First-principles data

When a sulfur substitutional on nitrogen (S_N) (site 2 of 2) in Zr4CN3 (C2/m) (x_S = 16.7%) is calculated with DFT-r2SCAN, the a is 12.60 Å, the b-axis length is 3.273 Å, the cell parameter along the c axis is 5.655 Å, the doped-site bond distance d_avg, averaged over the 6 nearest neighbours is 2.485 Å and the relative variation of the volume per atom is 5.754 %. When GaAl2InAs3Sb(010) surface (Cm) (10.4-Å-thick slab) is calculated with DFT-PBEsol, the surface energy is 0.6 J m-2. When GaAlZnSe4 (I-4) is calculated with DFT-r2SCAN, the average high-frequency dielectric constant is 6.145 and the long-wavelength refractive index n∞ averaged over polarisation directions is 2.479. We ran PBE+D3(BJ) on CuAgS2(010) surface (P2_1/c) (4.8-Å-thick slab) and found that its density of states within about 0.2 eV of the Fermi energy is 0.712 states/eV per atom. We ran DFT (LDA) on the (110) surface of TiNbGa2 (Pmmm) (6.8 Å film) and found that its ⟨dNN⟩ is 2.706 Å, its separation of the film's two opposite outermost atomic planes is 4.883 Å and its min. internuclear distance is 2.643 Å. Experiment gives SnCu3 (phase not stated) a density of 8.9 g/cm³ (298 K). We ran DFT-PBEsol on SnCu3 (P6_3/mmc) and found that its a is 5.492 Å, its cell parameter along the c axis is 4.238 Å, its crystal density is 9.281 g/cc, its ⟨dNN⟩ is 2.602 Å and its min. internuclear distance is 2.566 Å. When PdTeSe(11-20) surface (P3m1) (3.9-Å-thick slab) is calculated with DFT-PBE, the surface energy is 0.4 J m-2. We ran DFT-PBEsol on CuIrGe2(010) surface (Pnnm) (13.1-Å-thick slab) and found that its ⟨dNN⟩ is 2.451 Å, its separation of the film's two opposite outermost atomic planes is 11.71 Å and its min. internuclear distance is 2.388 Å.